1. Fm-3m LaS(100) on R3m NiS(11-20): r2SCAN+rVV10 work of separation 2.15 J/m², shortest distance across 2.76 Å, contact potential -3.66 eV
2. Mn-on-Ga or Mn-on-In substitutional defect at the interface of In0.25Ga0.75As on (001) GaAs, 1.56·10¹⁴ at./cm²: r2SCAN energy relative to the main interface site (in place of Ga, in the interior of GaAs) 0.24 eV, energy relative to the main interface site (in place of Ga, in the seventh atomic layer of GaAs) 0.24 eV, energy relative to the main interface site (in place of Ga, in the third atomic layer of GaAs) 0.22 eV, energy relative to the main interface site (in place of Ga, in the first atomic layer of GaAs) 0.18 eV, energy relative to the main interface site (in place of In, in the second atomic layer of In0.25Ga0.75As) 0.26 eV, energy relative to the main interface site (in place of Ga, in the second atomic layer of In0.25Ga0.75As) 0.00 eV
3. α-FeSi2 contact to c-BN(110): r2SCAN with HSE06 band edges (remark: this method failed its lab check) electron barrier 2.90 eV, hole barrier 2.88 eV
4. NiBi2 contact to AlN(000-1): r2SCAN with HSE06 band edges (remark: this method failed its lab check) electron barrier 3.38 eV, hole barrier 2.23 eV
5. HfPt/amorphous Al2O3 stack: r2SCAN (remark: a learned potential made the glass; this method failed a lab check: effective work function on HfO₂) effective work function 3.947 eV
6. V(110)/Y-terminated YB2(11−21) interface: r2SCAN+rVV10 spacing 1.88 Å
7. Ta(110) on B-ended ZrB2(0001) (aluminium diboride structure): r2SCAN+rVV10 spacing 1.68 Å
8. rock-salt MgO(100)/cubic PbSe(100) heterojunction: r2SCAN+rVV10 with HSE06 band edges valence offset (film less substrate) -1.87 eV
9. Ni3Si contact to Si(100), with Be segregated at the interface: r2SCAN with HSE06 band edges (remark: this method failed its lab check) electron barrier 0.61 eV, hole barrier 0.51 eV
10. orthorhombic HfSi(001) grown on SiO2(100) (P4_12_12): r2SCAN+rVV10 shortest distance across 1.93 Å
11. monolayer GaSe on TiN(110): r2SCAN+rVV10 (remark: the sheet didn't stay whole) unrelaxed work of separation 1.522 J/m², spacing 2.605 Å, work function of the contact 3.081 eV, change of vacuum level on adding the sheet 1.160 eV
12. Ba0.5Ca0.5Zr0.25Sn0.75O3/PbZrxTi1−xO3 (x = 0.5) heterostructure, (001) orientation, at the in-plane lattice constant of PbZr0.5Ti0.5O3: a dielectric-dependent hybrid+SOC hole barrier from the first layer into the second -1.565 eV, calculated first layer's gap 5.193 eV, calculated second layer's gap 3.160 eV
13. Pbca HfO2(010) on Fm-3m Cu(100): r2SCAN+rVV10 (remark: this method missed its lab check) static permittivity of the film's bulk crystal along the normal 22.4, electronic permittivity of the film's bulk crystal along the normal 4.88
14. TiSi2(010) (Cmcm) grown on tetragonal PbClF(001): r2SCAN+rVV10 (remark: this method failed a lab check: work of separation) work of separation 0.68 J/m²
15. Si(111)/NiSi2(111) heterointerface of type B with Te atoms occupying Si sites, 1.95·10¹⁴ at./cm²: r2SCAN (remark: an idealized interface; this method failed its lab check) energy relative to the main interface site (in place of Si, in the interior of NiSi2) 2.01 eV
16. Ca(001)/Pt2Si(100) interface: r2SCAN+rVV10 spacing 1.89 Å